First-principles data

- SrAl2P2 (P63/mmc), Si substituting for Al, 1 in 12: r²SCAN50 (remark: doubtful) calculated max. energy gap near EF 0.611 eV, net spin magnetic moment per cell 0.500 Bohr magnetons, largest atomic spin magnetic moment 0.024 Bohr magnetons
- trigonal Pb3Hf2SnO9 (P3m1, trigonal), gold incorporated on the lead sublattice (Au_Pb) (site 3 of 3), 1 in every 9 substituted: HSE12s (remark: doubtful) calculated max. energy gap near EF 2.372 eV
- orthorhombic RbKPtTe2 (Imm2, orthorhombic): v2-sregTM calculated max. energy gap near EF 1.002 eV, calculated E_LUMO − E_HOMO 1.002 eV
- orthorhombic NaScP2S6 (Fdd2, orthorhombic): HSE06 calculated max. energy gap near EF 3.764 eV, calculated E_LUMO − E_HOMO 3.764 eV